DFT results

MACE-MPA-0 (machine-learned potential) gives Pb2Sn2SeS3 (Cmmm) (+0.5% uniaxial strain along [001]) a strain energy E_s of 0.096 meV/atom and a σ (uniaxial, tension positive) of 0.225 GPa. r²SCAN+D3(BJ) predicts that Lu2CCl2 (R-3m) (+2% uniaxial strain along [1-100]) has a strain energy E_s of 3.439 meV/atom and a σ (uniaxial, tension positive) of 3.050 GPa. MACE-MPA-0 (machine-learned potential) gives ScTe (P6₃/mmc, no. 194) (-1% biaxial strain parallel to (0001)) a strain energy E_s of 0.937 meV/atom and a mean in-plane stress (negative in compression) of -0.589 GPa. DFT (r2SCAN) gives Cd3STe2 (Imm2) (-1% biaxial strain in the (001) plane) a strain energy E_s of 0.988 meV/atom and a mean in-plane stress (negative in compression) of -0.432 GPa. DFT (PBEsol) gives Cd4HgZnTe6 (P3m1) (+2% uniaxial strain along [0001]) a strain energy E_s of 2.346 meV/atom and a σ (uniaxial, tension positive) of 1.206 GPa. PET-OMAD-S+D3(BJ) (machine-learned potential) predicts that ordered Ta₀.₅Nb₀.₅N (Imm2, no. 44) (-3% biaxial strain in (001), no Poisson relaxation) has a strain energy E_s of 55.02 meV/atom and a mean in-plane stress (negative in compression) of -30.27 GPa. DFT (PBEsol) gives AlFeCu₂O₄ (P3̄m1, no. 164) (+2% biaxial strain parallel to (101̄0)) (remark: doubtful) a strain energy E_s of 8.836 meV/atom. PET-MAD-S 1.6 (machine-learned potential) predicts that AlCdAgTe₃ (Cm, no. 8) (-0.8% biaxial strain parallel to (001)) has a strain energy E_s of 0.652 meV/atom and a mean in-plane stress (negative in compression) of -0.415 GPa. SCAN+rVV10 predicts that NbCr3C4 (Pm-3m) (-2% biaxial strain in the (001) plane) (remark: doubtful) has a strain energy E_s of 14.20 meV/atom and a mean in-plane stress (negative in compression) of -12.66 GPa. SevenNet-0 (machine-learned potential) gives SnNb (I4/mmm, no. 139) (+0.8% uniaxial deformation along [001]) a strain energy E_s of 0.483 meV/atom and a σ (uniaxial, tension positive) of 0.807 GPa. DFT (PBEsol) predicts that K5AgO2Se (P4/mmm) (+2% uniaxial strain along [001], other dimensions held) has a strain energy E_s of 1.928 meV/atom and a σ (uniaxial, tension positive) of 1.113 GPa. PET-MAD-S 1.6 (machine-learned potential) predicts that Mn₈VW₃ (P3m1, no. 156) (+1.2% biaxial strain parallel to (0001)) has a strain energy E_s of 3.756 meV/atom and a mean in-plane stress (negative in compression) of 4.154 GPa. CHGNet 0.3.0 (machine-learned potential) predicts that B-Ta₂O₅ (C2/c, no. 15) (+1% biaxial strain parallel to (100)) has a strain energy E_s of 1.530 meV/atom and a mean in-plane stress (negative in compression) of 2.011 GPa. DFT (r2SCAN) gives ordered Ge₀.₈₇₅Si₀.₁₂₅ (P4̄m2, no. 115) (-2.4% biaxial strain in (001), no Poisson relaxation) a strain energy E_s of 16.27 meV/atom and a mean in-plane stress (negative in compression) of -4.841 GPa. SOGGA predicts that Sn₃Pb₃Cd₂S₈ (Pmm2, no. 25) (+1.5% axial strain along [100] at fixed cross-section) has a strain energy E_s of 1.499 meV/atom and a σ (uniaxial, tension positive) of 1.501 GPa. DFT (PBEsol) predicts that GaAlSc₅N₇ (R3m, no. 160) (-1% biaxial strain parallel to (0001)) has a strain energy E_s of 3.622 meV/atom and a mean in-plane stress (negative in compression) of -5.356 GPa.